DFT results

Formula  Case  Theory  Remark  log10 of the first-order rate constant for reaction of the adsorbed species, in s⁻¹, at 250 °C
a-SiO2 with an OH site density of 4.1 sites/nm²  reaction Mo(CO)6 → Mo(CO)5* + CO at a full inhibitor layer of octylphosphonic acid (bound by OctPO3H2 + OH* → PC8H18O3* + H2O; 4.1 per nm²), less one molecule per cell,, supercell area 1.45 nm², p_gas = 10 Pa  transition-state theory on HSE06-D3(BJ)//r2SCAN+rVV10  not checked against measurements; an unconfirmed saddle; one patch of a glass that a learned potential made; the reference layer relaxed to a lower form; the slab has a lower form; with estimated vibrations  -7.7
clean Ru(0001) surface  reaction CCTBA → C12H9Co2O6* + H* (by C-H scission; CCTBA = dicobalt hexacarbonyl tert-butylacetylene) at a full inhibitor layer of butanethiol (bound by BuSH → C4H9S* + ½ H2; 5.7 per nm²), supercell area 1.57 nm², p_gas = 10 Pa  transition-state theory on r2SCAN+rVV10  not checked against measurements; a surface atom is drawn up, over an unknown barrier; from a constrained structure, not a true saddle; with estimated vibrations  -49.3